| formula | symmetry | functional | result | observed |
|---|---|---|---|---|
| LaBeB | P-6m2 | r²SCAN | density 5.32 g/cm³; energy above competing phases 322 meV/atom; cohesive energy 4.63 eV/atom; states at Fermi level 0.75 per eV per atom | - |
| CsLi<sub>2</sub>BAs<sub>2</sub> | I4/mmm | r²SCAN+rVV10 | density 3.56 g/cm³; cohesive energy 3.26 eV/atom | - |
| LaRh<sub>6</sub>Be<sub>3</sub>Si | P-6m2 | r²SCAN | density 8.96 g/cm³; energy above competing phases 200 meV/atom; cohesive energy 5.38 eV/atom; states at Fermi level 0.50 per eV per atom | - |
| YP<sub>8</sub>I<sub>3</sub> | P-1 | r²SCAN+rVV10 | density 3.43 g/cm³; energy above competing phases 37 meV/atom; cohesive energy 3.59 eV/atom | - |
| BaAl<sub>2</sub>S<sub>4</sub> | I422 | r²SCAN | density 2.94 g/cm³; energy above competing phases 11 meV/atom; cohesive energy 4.73 eV/atom | - |
| KBH4 | P-4m2 | r²SCAN | density 1.25 g/cm³; energy above competing phases 68 meV/atom; cohesive energy 3.12 eV/atom | KBH4 (Fm-3m): density 1.17 g/cm³ |
| ZrNbGe2Sb2 | P4mm | r²SCAN | density 7.88 g/cm³; energy above competing phases 1 meV/atom; cohesive energy 4.67 eV/atom; states at Fermi level 0.28 per eV per atom | - |
| Ti3Cu | P4/mmm | r²SCAN | density 5.48 g/cm³; energy above competing phases 37 meV/atom; cohesive energy 4.54 eV/atom; states at Fermi level 0.72 per eV per atom | - |
| antiperovskite Mn3AgN | #221 | r²SCAN | density 7.31 g/cm³; cohesive energy 3.79 eV/atom; states at Fermi level 0.249 per eV per atom | - |
| Sr<sub>2</sub>NCl | R-3m | r²SCAN+rVV10 | density 4.11 g/cm³; energy above competing phases -100 meV/atom; cohesive energy 4.25 eV/atom | - |
| Cs<sub>2</sub>SrGeO<sub>4</sub> | Pmn2<sub>1</sub> | r²SCAN | density 4.55 g/cm³; cohesive energy 4.46 eV/atom | - |
| LiCuCN2 | Pccm | r²SCAN | density 2.90 g/cm³; energy above competing phases 210 meV/atom; cohesive energy 4.71 eV/atom | - |
| Mo<sub>2</sub>RuB<sub>2</sub> | P4/mbm | r²SCAN | density 9.50 g/cm³; cohesive energy 6.31 eV/atom; states at Fermi level 0.574 per eV per atom | - |
| α-NaOH | - | rev-vdW-DF2 | density 2.05 g/cm³; energy above competing phases 9 meV/atom | density 2.03 g/cm³ |
| CaBiO<sub>2</sub>Cl | P2<sub>1</sub>/m | r²SCAN | density 5.30 g/cm³; energy above competing phases 18 meV/atom; cohesive energy 4.49 eV/atom | - |
| WMo<sub>2</sub>Se<sub>4</sub>S<sub>2</sub> | P3m1 | r²SCAN+D4 | density 7.01 g/cm³; energy above competing phases 31 meV/atom | - |